First-principles data

LaPdIn2Si (I4mm), applied [001]–[100] shear of +1.8% by DFT-r2SCAN → density of states within about 0.2 eV of the Fermi level 0.282 states/eV per atom, energy relative to the unstrained cell 1.001 meV/atom, shear stress 0.782 GPa
AlSiO3 (P-31m), +1% uniaxial strain along [1-100] by DFT-HSE06 → lattice constant a 4.741 Å, lattice constant c 5.578 Å, density 3.173 g/cm³, mean distance to the nearest neighbour 1.706 Å, shortest distance from Si to its first shell of neighbours 1.659 Å, longest distance from Si to its first shell of neighbours 1.662 Å
SrCd2YTe4 (Imma), Imma-type order, 62% pairs of dissimilar atoms by r2SCAN-L (remark: doubtful: it includes the strain energy of another functional's geometry) → formation energy -1.02 eV per atom
La4NiPt3Sn2 (Cm), +2% biaxial strain in the (010) plane by WC → density of states within about 0.2 eV of the Fermi level 0.665 states/eV per atom
Rh3Co5 (Pmm2) by DFT-PBEsol (remark: doubtful) → density of states within about 0.2 eV of the Fermi level 1.291 states/eV per atom
Sc2Au2Cd3 (R-3m), -3.6% biaxial strain in the (0001) plane, other dimensions held by AM05 → density of states within about 0.2 eV of the Fermi level 0.429 states/eV per atom
Fe2Ir5Ni2Si (P4/mmm) by PET-OMat-S (machine-learned potential) → formation energy -0.09 eV per atom
yavapaiite-type SrGeP2O8 (C2/m) by DFT-r2SCAN (remark: doubtful) → hole mass (harmonic mean over directions) 1.927 m_e
ordered MgSn0.5Si0.5N2 (I-42m) by DFT-PBEsol → mean electron effective mass 0.23 electron masses
CsCl-type TiCo by TPSS → density of states within about 0.2 eV of the Fermi level 0.783 states/eV per atom, mean Fermi velocity 3.848 10⁵ m/s, spin polarisation near the Fermi level 63.92 %, largest spin moment on one atom 0.991 μB
ordered Al0.5Ga0.5SbO4 (Cm) by DFT-r2SCAN → formation energy -1.99 eV per atom
Au3InSn2 (P6/mmm) by DFT-PBEsol → formation energy -0.04 eV per atom
TaSi (Cmmm) by DFT-r2SCAN → lattice constant a 3.551 Å, lattice constant b 4.672 Å, lattice constant c 3.757 Å, density 11.14 g/cm³, mean distance to the nearest neighbour 2.585 Å
C2Cl4 (P21/c), under 2 GPa by HSE06+D3 → lattice constant a 5.197 Å, lattice constant b 7.473 Å, lattice constant c 7.147 Å, density 2.261 g/cm³, mean distance to the nearest neighbour 1.574 Å, mean distance from the Cl site to its first shell of neighbours 1.691 Å
SrAu2 (P6/mmm), on the lattice of BaAu2 by WC → density of states within about 0.2 eV of the Fermi level 0.347 states/eV per atom, mean Fermi velocity 7.721 10⁵ m/s
C20H17ClN2O4 (P1), under 1.5 GPa by r2SCAN+D3(BJ) (remark: doubtful) → hole mass (harmonic mean over directions) 2.850 m_e